{"formula": "ordered WSe1.75S0.25", "sg": "Cm, #8", "case": "+0.75% [001]/[010] shear strain", "xc": "GFN1-xTB (tight binding)", "directionally averaged hole effective mass (harmonic mean) [m0]": 1.157}
{"formula": "ordered In0.25Ga0.25Al0.5Sb", "sg": "Cm, #8", "xc": "DFT-LDA", "remark": "without LO-TO splitting", "highest optical phonon frequency at Γ [cm-1]": 319}
{"formula": "FeWSn2", "sg": "P21, #4", "case": "biaxially strained by +0.8% in the (010) plane", "xc": "GGA-PBE", "cell parameter a [Å]": 5.373, "b-axis length [Å]": 5.085, "cell parameter along the c axis [Å]": 5.380, "mass density [g/cc]": 10.80, "mean nearest-neighbour (NN) spacing [Å]": 2.673, "minimum first-shell coordination distance d_min of W [Å]": 2.761}
{"formula": "LaZrNO2", "sg": "I212121, #24", "xc": "GGA-PBEsol", "volume per atom [Å^3/atom]": 13.9}